First-principles data

With RPBE ΔSCF on r2SCAN+rVV10 geometries, we obtain for a surface Ti atom (bonded to 8 Si, and to 2 F and W of the adsorbate; 0.2 Å above the adsorbate-free surface's top heavy atom) beside intact adsorbed WF6 on clean C54-TiSi2(001) (coverage 0.64 per nm²) (remark: its lab check passed, but had no case like this; the thin slab distorts; the surface is metastable, as it has a lower form; at best metastable, as a reacted form is lower) a core-level Ti 2p3/2 binding-energy shift (relative to the substrate's own line) of 0.97 eV.
With r2SCAN ΔSCF on r2SCAN+rVV10 geometries, we obtain for a surface Ti atom (bonded to 5 N, and to O of the adsorbate; 0.1 Å below the adsorbate-free surface's top heavy atom; one of 2 alike) beside the adsorbed product of the step Ru(dmbd)(CO)3 → Ru(dmbd)(CO)2* + CO* (dmbd = 2,3-dimethylbutadiene) on bare TiN(100) (coverage 0.86 per nm²) (remark: its lab check passed, but had no case like this; the product may have lower forms) a core-level Ti 2p3/2 binding-energy shift (relative to the substrate's own line) of 0.21 eV, an initial-state part of the Ti 2p3/2 shift (relative to the substrate's own line) of 0.29 eV and a final-state (screening) part of the Ti 2p3/2 shift (relative to the substrate's own line) of -0.08 eV.